DFT results

A 2D slab of germanane (GeH) [#164] (2 layers) was studied in r2SCAN+rVV10, where its cleavage energy equals 0.18 J/m2.
Within rev-vdW-DF2, a 2D slab of α-PbO [#129] (3 layers) is found to have a cleavage energy of 0.29 J/m2.
A 2D slab of 2H-SnS2 (3 layers) was studied in PBE+D3(BJ), where its cleavage energy equals 0.34 J/m2.
A 2D slab of orthorhombic ZrHfO3Te [#25] (2 layers) was studied in PET-OMat-S+D3(BJ) (machine-learned potential), where its cleavage energy equals 0.49 J/m2.
A 2D slab of rhombohedral InSbTe3 [#160] (2 layers) was studied in PBE+D3(BJ), where its cleavage energy equals 0.48 J/m2.
Within SevenNet-0+D3(BJ) (machine-learned potential), a 2D slab of rhombohedral Sn2TiS3Se3 [#146] (2 layers) is found to have a cleavage energy of 0.39 J/m2.
A 2D slab of monoclinic PtSnS2Se2 [#10] (1 layer) was studied in r2SCAN+D3(BJ), where its cleavage energy equals 0.34 J/m2.
Within PBE+D3, a 2D slab of orthorhombic AlOCl [#59] (3 layers) is found to have a cleavage energy of 0.24 J/m2.
A sheet of HfZrS4 [C2/m] (2 layers) was studied in DFT (LDA), where its cleavage energy equals 0.26 J/m2.
A sheet of Bi2InSbTe6 [Pm] (1 layer) was studied in PBE+D3(BJ), where its cleavage energy equals 0.46 J/m2.
A 2D slab of monoclinic ordered Mg0.5Zn0.5Cl2 [#12] (2 layers) was studied in PBE+D3(BJ), where its cleavage energy equals 0.21 J/m2.
A 2D slab of monoclinic Ga6TeSe5 [#8] (2 layers) was studied in SevenNet-l3i5+D3(BJ) (machine-learned potential), where its cleavage energy equals 0.30 J/m2.
Within DFT (LDA), a 2D slab of 2H beta-GaSe (2 layers) is found to have a cleavage energy of 0.14 J/m2.
Within PET-OMat-S+D3(BJ) (machine-learned potential), a sheet of AlCl3 [C2/m] (5 layers) is found to have a cleavage energy of 0.20 J/m2.
Within PBE+D3(BJ), a sheet of As2Se3 [P21/c] (3 layers) is found to have a cleavage energy of 0.47 J/m2.
Within PET-OMAD-S+D3(BJ) (machine-learned potential), a 2D slab of tetragonal Bi2OS2 [#129] (1 layer) is found to have a cleavage energy of 0.92 J/m2.
A 2D slab of rhombohedral AgP2BiSe6 [#148] (2 layers) was studied in PET-OMat-S+D3(BJ) (machine-learned potential), where its cleavage energy equals 0.37 J/m2.
A 2D slab of monoclinic Sn2TaS3Se3 [#8] (2 layers) was studied in PBE+D3(BJ), where its cleavage energy equals 0.40 J/m2.
Within DFT (LDA), a sheet of TiZrNTe2 [R3m] (3 layers) is found to have a cleavage energy of 0.25 J/m2.
Within PBE+D3(BJ), a 2D slab of monoclinic SnSSe [#11] (2 layers) is found to have a cleavage energy of 0.35 J/m2.
Within DFT (LDA), a sheet of YOI [P4/nmm] (1 layer) is found to have a cleavage energy of 0.18 J/m2.
A sheet of SnCuO2 [P4mm] (2 layers) was studied in r2SCAN+D3(BJ), where its cleavage energy equals 0.34 J/m2.
Within MACE-MPA-0+D3(BJ) (machine-learned potential), a sheet of Sb2S3 [Pnma] (2 layers) is found to have a cleavage energy of 0.55 J/m2.
Within PBE+D3(BJ), a 2D slab of monoclinic SnVSSe3 [#8] (1 layer) is found to have a cleavage energy of 0.45 J/m2.
Within MACE-MPA-0+D3(BJ) (machine-learned potential), a 2D slab of monoclinic ordered WSe1.5S0.5 [#8] (2 layers) is found to have a cleavage energy of 0.52 J/m2.
A sheet of HfPtS4 [P2/m] (2 layers) was studied in MACE-MPA-0+D3(BJ) (machine-learned potential) (remark: doubtful: the cells may differ in a second way, such as a distortion that only some of them made, so their differences needn't come from the stated change), where its cleavage energy equals 0.55 J/m2.
Within SevenNet-0+D3(BJ) (machine-learned potential), a 2D slab of monoclinic ordered Hf0.75Ti0.25S2 [#10] (2 layers) is found to have a cleavage energy of 0.45 J/m2.
Within PBE+D3(BJ), a 2D slab of monoclinic SnZrSe4 [#10] (1 layer) is found to have a cleavage energy of 0.40 J/m2.
Within CHGNet 0.3.0+D3(BJ) (machine-learned potential), a 2D slab of 1T-HfSe2 [#164] (3 layers) is found to have a cleavage energy of 0.46 J/m2.
A sheet of PbSe [Cmcm] (2 layers) was studied in optB88-vdW, where its cleavage energy equals 0.46 J/m2.
Within PET-OMAD-S+D3(BJ) (machine-learned potential), a sheet of InGaS2 [R3m] (1 layer) is found to have a cleavage energy of 0.45 J/m2.
A sheet of orthorhombic GeS [Pnma] (1 layer) was studied in rev-vdW-DF2, where its cleavage energy equals 0.50 J/m2.